First-principles data

We ran HSE06 + spin-orbit coupling on electrons in magnesium hexafluorogermanate [Fm-3m] and found that its highest power factor over relaxation time (300 K) is 3.2 ×10¹⁰ W/(m K² s), its highest power factor over relaxation time (600 K) is 8.8 ×10¹⁰ W/(m K² s) and its highest power factor over relaxation time (900 K) is 16 ×10¹⁰ W/(m K² s). When barium pentafluoroaluminate [P2₁2₁2₁] is calculated with DFT (r2SCAN), the rms displacement along one axis at 298 K (Ba) is 0.092 Å, the rms displacement along one axis at 298 K (Al) is 0.083 Å and the rms displacement along one axis at 298 K (F) is 0.111 Å.